Simulation summary

Q: What does r²SCAN+rVV10 give for PbGa2PaBr8 (space group P2/m)?
A: The magnitude of the spin contribution to the protactinium magnetic moment in the presence of SOC is 0.89 Bohr magnetons and the spin contribution to the total magnetic moment with SOC is 0.93 μB per formula unit.